Simulation summary

We ran HSE06+D3(BJ) on an O vacancy near the interface of amorphous Al2O3 on monolayer MoS2 (6.2 Å into the amorphous Al2O3 from interface 1, at a site bonded to 3 Al) (remark: one site in one model; one charge is only metastable; this method missed its lab check) and found that its trap level Et(+1/0) measured from EV of the MoS2 monolayer is 2.50 eV, its trap depth ε(+1/0) below the monolayer MoS2 CBM is -0.38 eV, its (+1/0) charge transition level above the VBM of amorphous Al2O3 is 3.32 eV and its thermodynamic transition level (+1/0), energy below the conduction band minimum of amorphous Al2O3 is 2.12 eV.
We ran HISS on an O vacancy near the interface of amorphous SiO2 on monolayer MoS2 (1.8 Å into the amorphous SiO2 from interface 1) (remark: one site in one model; includes a wider rearrangement of the stack; the same calculation in HSE06 missed its lab check) and found that its trap level Et(+2/0) measured from EV of the MoS2 monolayer is 0.37 eV.